Computed values

r²SCAN+U run on ZnGa2VO6 (110) (space group C2/c, #15), terminated by O over O and V finished: outer atoms move out from slab middle (O) = -0.06 Å
r2SCAN run on Ba2IrCuAl4 (space group Amm2), (100) surface, ending in half a plane of BaCu over Al finished: outer atoms move out from slab middle (Ba) = 0.02 Å, outer atoms move out from slab middle (Cu) = -0.15 Å
r2SCAN run on YPd2Sb (space group Fm-3m), (111) surface, ending in half a plane of Sb over Pd finished: outer atoms move out from slab middle (Sb) = -0.21 Å
r2SCAN run on Sr2Bi2O5 (space group Pnma), (100) surface, ending in O over Bi finished: outer atoms move out from slab middle (O) = -0.16 Å
r2SCAN run on pyrite-type palladium diantimonide (111), terminated by 3 Sb over Sb finished: outer atoms move out from slab middle (Sb) = -0.34 Å
r²SCAN+rVV10 run on KGdGeS4 (10-1) (space group P2_1, #4), terminated by Gd over S finished: outer atoms move out from slab middle (Gd) = -0.44 Å
r2SCAN run on RbLiO (102) (space group Pnma, #62), terminated by Li over Rb finished: outer atoms move out from slab middle (Li) = -0.07 Å
r2SCAN run on BiCuSF2 (space group Cmcm), (100) surface, ending in BiCuSF2 over BiCuSF2 finished: outer atoms move out from slab middle (Cu) = -0.18 Å, outer atoms move out from slab middle (S) = 0.15 Å, outer atoms move out from slab middle (Bi) = -0.27 Å, outer atoms move out from slab middle (F) = -0.09 Å